We ran DFT-r2SCAN on SrHf$_2$CoP$_4$ [Cmmm] and found that its calculated band gap is 0.0 eV. We ran DFT-HSE06 on ordered Sr$_{1.5}$Ca$_{0.5}$RuH$_6$ [P$\bar{4}$m2] and found that its calculated band gap is 3.7 eV. We ran DFT-HSE06 on BaAu$_2$O$_2$ [I4$_1$/amd] and found that its calculated band gap is 2.6 eV. We ran DFT-r2SCAN on NaReSiO6 [P21/c] and found that its calculated band gap is 4.5 eV. We ran DFT-r2SCAN on PbBi$_2$MgO$_8$ [P2] and found that its calculated band gap is 0.3 eV. When Ga$_4$O$_3$ [C2/c] is calculated with DFT-r2SCAN, the calculated band gap is 0.0 eV. We ran r2SCAN+rVV10 on IrO$_3$ (iridium trioxide) [Cmcm] and found that its calculated band gap is 0.0 eV. We ran DFT-HSE06 on BiZn$_2$Mn$_2$GaTe$_4$ [R3m] and found that its calculated band gap is 0.7 eV. We ran DFT-r2SCAN on TiIn$_2$Ge [Pc] and found that its calculated band gap is 0.0 eV. We ran DFT-HSE06 on Li5AsO [C2/m] and found that its calculated band gap is 2.1 eV. When ScSb$_3$Te$_6$ [P$\bar{3}$m1] is calculated with r2SCAN+rVV10, the calculated band gap is 0.0 eV. When V$_2$P$_4$S$_{13}$ [P$\bar{1}$] is calculated with DFT-HSE06, the calculated band gap is 2.4 eV.